Au1 Rb1 (space group Fm-3m), carriers: holes | PBEsol, with HSE06's band energies | magnitude of the Seebeck coefficient at a hole concentration of 10¹⁸ cm⁻³ in that model 630 μV/K | valence-band DOS mass m*_DOS based on HSE06 band energies 3.93 m0